DFT results

formula  case  theory  result
a random wurtzite Ga0.833Al0.167N alloy  -  r²SCAN  mean Bader charge per Ga atom 1.67 e; mean Bader charge per Al atom 2.50 e; mean Bader charge per N atom -1.81 e
wurtzite GaN with Ca on 8.33% of the cation sites and Si on 8.33% of the cation sites  (0001) film at -2% biaxial strain, one quasi-random Ga40Ca4Si4N48 cell  r²SCAN+rVV10  mean net Bader charge of Ga 1.66 e; mean net Bader charge of Ca 1.43 e; mean net Bader charge of Si 3.14 e; mean net Bader charge of N -1.77 e